Computed values

We ran DFT (r2SCAN) on CaSb2O4 (space group P42/mbc) and found that its formation enthalpy is -1.97 eV/atom. We ran DFT (r2SCAN) on intermetallic Mg4NbRh4Al (space group Cmmm) and found that its density ρ is 6.52 g/cm³, its energy above the convex hull of competing phases is 5 meV/atom, its cohesive energy of the solid is 4.49 eV/atom and its total DOS at the Fermi energy is 0.32 per eV per atom.